At the r2SCAN meta-GGA level, tetragonal (P42/nmc) HfO₂:Be with Be at a cation-site fraction of 6.25% and compensating V_O at an O-site fraction of 3.12% (fully relaxed, single Hf₃₀Be₂O₆₂ SQS) (remark: the same calculation in r2SCAN+rVV10 missed its lab check; the tetragonal cell is distorted, and is tetragonal only on average) shows a tr(ε^S)/3 (static, relative) of 31.7, a minimum principal value of the static relative permittivity tensor at fixed strain of 21.6, an intermediate principal static κ at fixed strain of 29.6 and a largest principal low-frequency dielectric constant, clamped (fixed strain) of 44.0.
At the LAK on r²SCAN geometries level, an O atom (bonded to 2 In and 1 Ga; 2.62 Å from the defect) at an O vacancy (charge +2; the missing O was bonded to 2 In and 2 Ga; nearest metals Ga at 2.2 Å, In at 2.6 Å, In at 2.7 Å, Ga at 2.7 Å and Ga at 3.4 Å) in amorphous indium gallium oxide with an atomic In:Ga ratio of 2:1 (remark: such values missed their lab check; a learned potential made the glass) shows a ¹⁷O quadrupole coupling constant (C_Q) of 5.31 MHz.
At the r²SCAN+rVV10//rev-vdW-DF2 level, CH₃CH₂C(ads) → CH₃CHC(ads) + H(ads) on the Ru(0001) surface (remark: the same calculation in rev-vdW-DF2 missed its lab check) shows a forward barrier Ea,fwd, referenced to the adsorbed reactant of 0.31 eV.
At the HSE06 + Boltzmann transport with a constant mean free path level, silver(II) oxide (No. 131) (after r2SCAN structural relaxation) (remark: the same calculation in r2SCAN missed its lab check) shows an apparent carrier conc. n_Hall at 295 K (from magnitude of avg. RH) of 3.81 ×10²² cm⁻³ and a Hall mobility per nm of mean free path at 295 K of 0.830 cm2/V·s.
At the HISS level, a Ga antisite on the N site in gallium nitride (total magnetization (μB): 3 for q = +1, 2 for q = 0) shows a generalized coordinate change ΔQ, charge states +1/0 of 1.70 amu^½ Å and a peak atomic displacement for the +1/0 charge-state pair of 0.10 angstrom.
According to ωB97M-V/SMD//B3LYP-D4, the third intermediate in the aqueous cleavage of the Si-N bond of Si(NH2)2F-NHSiH3 (a cluster model of silicon nitride) by water (1 further explicit water, in pure water, associative path; at this point: adduct) has a Wiberg bond index (WBI) for the Si-N bond to the departing group of 0.38, a partial charge on the central Si from IAO population analysis of 1.80 e, a net atomic charge of the leaving N from IAO population analysis of -0.94 e and a Wiberg bond index (WBI) for the new Si-O bond of 0.95.
At the HSE06 on r²SCAN geometries level, an O atom (bonded to 3 Ga; 1.43 Å from the defect) at an O vacancy (charge +2; the missing O was bonded to 3 Ga; nearest metals Ga at 1.9 Å, Ga at 2.1 Å, Ga at 2.3 Å, Ga at 3.0 Å and Ga at 3.1 Å) in amorphous Ga2O3 (remark: such values missed their lab check; a learned potential made the glass; includes a lasting rearrangement of the glass) shows a ¹⁷O quadrupole coupling constant (C_Q) of 6.53 MHz.
At the HSE06 ΔSCF on r²SCAN geometries level, the O atom (of those within 4 Å) whose 1s level changes most at interstitial H (charge -1) in low-density amorphous InGaZnO₄ (4.75 g/cm³) (remark: not checked against measurements; a learned potential made the glass; some sites aren't minima in HSE06; some sites include a lasting rearrangement of the glass; most sites probably have a lower form) shows a 1σ spread of the O 1s core-level binding-energy shift over 32 sites of 0.49 eV.
According to r²SCAN molecular dynamics, one impact of a neutral 25 eV O atom on bare Cu(111) (incident along the normal, aimed at a point 0.1 Å from the highest Cu atom, on a line that passes 0.10 Å from Cu at the top and 1.36 Å from Cu 2.1 Å below the top, slab at 0 K) (remark: one trajectory, not a mean) has a largest depth attained by O along the inward normal from the uppermost host atom (negative above it) of -1.01 angstrom, a distance of closest approach between the projectile and any Cu atom of 1.05 angstrom and a peak recoil kinetic energy of any single Cu atom in the slab of 16.33 eV.
According to transition-state theory on HSE06-D3(BJ)//r²SCAN+rVV10, the reaction O-[C3H9Si]* + SiH2(NEt2)2 → O-SiH2(NEt2)* + [C3H9Si]NEt2 (SiH2(NEt2)2 = bis(diethylamino)silane) at a full inhibitor layer of (dimethylamino)trimethylsilane (bound by SiMe3(NMe2) + H* → SiC3H9* + C2H7N; 0.7 per nm²) on methylated amorphous SiO2 (a model of SiOCH), with 2.8 Si-CH3 and 1.4 OH per nm² (1.45 nm² cell, gas at 10 Pa) (remark: not checked against measurements; an unconfirmed saddle; one patch of a glass that a learned potential made; the slab may have a lower form; with estimated vibrations) has a log₁₀ of the net reaction rate per surface site (s⁻¹) at 150 °C, side reactions ignored of -18.2, a log₁₀ of the net reaction rate per surface site (s⁻¹) at 250 °C, side reactions ignored of -15.4 and a log₁₀ of the net reaction rate per surface site (s⁻¹) at 350 °C, side reactions ignored of -13.4.
At the scalar-relativistic r²SCAN level, a free pair of neutral lithium and nitrogen atoms (μ < 0 if N is δ−, lowest-energy electronic solution found) shows a μ(R = 0.6 Å) of -2.89 D, a μ(R = 0.7 Å) of -2.94 D, a μ(R = 0.8 Å) of -2.88 D, a μ(R = 0.9 Å) of -2.85 D, a μ(R = 1 Å) of -2.92 D and a μ(R = 1.1 Å) of -3.77 D.
According to r2SCAN meta-GGA, Si-for-Mo substitution at the CSL interface of tetragonal MoSi₂(110) and WC-type TaN(0001) (N-terminated) (substituting on the most compressed Mo site, one antisite atom per 0.71 nm², matched at 4:9 surface cells, rotated by 0.1°, TaN strained by 2.8% and 2.5%) (remark: not checked against measurements; an idealized interface, with no sites tried inside the TaN) has an E_seg vs. substitutional solute in bulk MoSi₂ (E_seg < 0: segregation favored) of -5.25 eV.
At the r2SCAN meta-GGA level, a Zn atom (bonded to 4 O; to 3 O without the defect; 3.89 Å from the defect) at interstitial H (charge -1; as a hydroxyl; nearest metals Zn at 2.4 Å, In at 2.5 Å, Zn at 2.6 Å, In at 2.6 Å and Zn at 2.8 Å) in amorphous indium zinc oxide with an atomic In:Zn ratio of 1:3 (remark: not checked against measurements; a learned potential made the glass; metals trap two of the electrons, and in HSE06 such forms are almost never as stable as charge +1; includes a lasting rearrangement of the glass; without the cell's charged background, about 0.2 eV higher per unit of positive charge; with the core hole its sign may differ) shows a Zn 1s binding energy shift in the initial-state approximation, relative to the Zn mean in the pristine film of 0.22 eV and an initial-state contribution to the Zn 1s binding energy shift, referenced to the same atom with no defect present of -0.33 eV.
At the rev-vdW-DF2 level, solid Rh(cod)(C5H5) (hypothetical molecular crystal isostructural with its cobalt counterpart, space group P21/c, 4 formula units per primitive cell) (remark: this method missed its lab check on differences between like compounds; melting and decomposition are ignored; this method overstates metal-organics' vapor pressures, on average over tenfold; a very soft mode may overstate the entropy and pressure; this functional's sublimation energies depend on the pseudopotentials) shows a log10 of the 25 °C saturation vapor pressure in Pa of -1.3, a log10 of the 50 °C saturation vapor pressure in Pa of 0.1, a log10 of the 100 °C saturation vapor pressure in Pa of 2.2, a log10 of the 150 °C saturation vapor pressure in Pa of 3.7 and a temperature for a sublimation pressure of 1 Torr of 372 K.
At the scalar-relativistic ωB97M-V level, a free pair of neutral vanadium and technetium atoms (pair energy minus the sum of the isolated-atom energies, lowest state found) (remark: not checked against measurements) shows an interaction energy ΔE_int at 0.25 Å of 10156.3 eV, an interaction energy ΔE_int at 0.3 Å of 6733.7 eV, an interaction energy ΔE_int at 0.35 Å of 4493.3 eV, an interaction energy ΔE_int at 0.4 Å of 3127.1 eV, an interaction energy ΔE_int at 0.45 Å of 2246.5 eV and an interaction energy ΔE_int at 0.5 Å of 1648.4 eV.
According to r2SCAN meta-GGA, 1T-titanium diselenide (after r2SCAN structural relaxation) (remark: without dispersion, so weakly bound layers or chains may lie too far apart; it has a gap, or nearly one, in some functional, so may be no metal; the lattice has imaginary phonons at 295 K in one or more functionals) has a resistivity–mean free path product for transport along a, constant-λ approximation of 64.5 ×10⁻¹⁶ Ω m², a ρλ along the c axis at constant λ of 430 ×10⁻¹⁶ Ω m² and a resistivity scaling figure of merit ρλ (constant-λ approximation, from orientation-averaged σ) of 90.0 ×10⁻¹⁶ Ω m².